With DFT-r2SCAN, we obtain for B2 rubidium fluoride an energy separation between the two highest valence bands of 0.00 eV.

With DFT-r2SCAN, we obtain for Au₉Mg₃Y₂ (C222) an Y-site Vzz of 2.42 ×10²¹ V/m² and an EFG asymmetry parameter η at the Y site of 0.04.